## Ba₂B₂O₅ [No. 2], at a temperature of 300 K
r²SCAN results
lattice thermal conductivity along the a axis within a single 100 nm grain: 1.4 W/m·K
κL ∥ b (within one 100 nm grain): 0.96 W/m·K
c-axis lattice thermal conductivity of a single 100 nm grain: 1.1 W/m·K

## CoNiF₄ [No. 65], at a temperature of 600 K
r²SCAN+U results
lattice thermal conductivity along the a axis within a single 100 nm grain: 4.1 W/m·K
κL ∥ b (within one 100 nm grain): 3.8 W/m·K
c-axis lattice thermal conductivity of a single 100 nm grain: 6.9 W/m·K

## orthorhombic perovskite HfBaS₃, at a temperature of 300 K
r²SCAN results
lattice thermal conductivity along the a axis within a single 100 nm grain: 1.5 W/m·K
κL ∥ b (within one 100 nm grain): 1.5 W/m·K
c-axis lattice thermal conductivity of a single 100 nm grain: 1.4 W/m·K

## SrAl2P2 [P63/mmc], at 300 K
r²SCAN results
lattice thermal conductivity along the a axis within a single 100 nm grain: 8.2 W/m·K
κL ∥ b (within one 100 nm grain): 8.2 W/m·K
c-axis lattice thermal conductivity of a single 100 nm grain: 3.4 W/m·K

## SrSiN2 [P21/c], at 600 K
r²SCAN results
lattice thermal conductivity along the a axis within a single 100 nm grain: 1.8 W/m·K
κL ∥ b (within one 100 nm grain): 2.6 W/m·K
c-axis lattice thermal conductivity of a single 100 nm grain: 3.1 W/m·K

## BeCd₄Se₅ [No. 82], at a temperature of 300 K
r²SCAN+rVV10 results
lattice thermal conductivity along the a axis within a single 100 nm grain: 1.8 W/m·K
κL ∥ b (within one 100 nm grain): 1.8 W/m·K
c-axis lattice thermal conductivity of a single 100 nm grain: 1.6 W/m·K

## Ga-jadeite (GaNaSi₂O₆), at a temperature of 600 K
r²SCAN results
lattice thermal conductivity along the a axis within a single 100 nm grain: 2.5 W/m·K
κL ∥ b (within one 100 nm grain): 2.6 W/m·K
c-axis lattice thermal conductivity of a single 100 nm grain: 4.5 W/m·K

## CrCuSrS₃ [No. 63], at a temperature of 300 K
r²SCAN results
lattice thermal conductivity along the a axis within a single 100 nm grain: 4.4 W/m·K
κL ∥ b (within one 100 nm grain): 1.9 W/m·K
c-axis lattice thermal conductivity of a single 100 nm grain: 2.1 W/m·K

## InCuSeS [No. 9], at a temperature of 300 K
r²SCAN results
lattice thermal conductivity along the a axis within a single 100 nm grain: 2.4 W/m·K
κL ∥ b (within one 100 nm grain): 2.4 W/m·K
c-axis lattice thermal conductivity of a single 100 nm grain: 2.6 W/m·K

## NiCaGe₂O₆ [No. 15], at a temperature of 300 K
r²SCAN+U results
lattice thermal conductivity along the a axis within a single 100 nm grain: 3.7 W/m·K
κL ∥ b (within one 100 nm grain): 3.3 W/m·K
c-axis lattice thermal conductivity of a single 100 nm grain: 5.5 W/m·K

## AlGaMnSe₄ [No. 82], at a temperature of 300 K
r²SCAN+rVV10 results
lattice thermal conductivity along the a axis within a single 100 nm grain: 3.2 W/m·K
κL ∥ b (within one 100 nm grain): 3.2 W/m·K
c-axis lattice thermal conductivity of a single 100 nm grain: 4.2 W/m·K

## TiLuO₃ perovskite, at a temperature of 600 K
r²SCAN+U results
lattice thermal conductivity along the a axis within a single 100 nm grain: 2.2 W/m·K
κL ∥ b (within one 100 nm grain): 2.2 W/m·K
c-axis lattice thermal conductivity of a single 100 nm grain: 2.0 W/m·K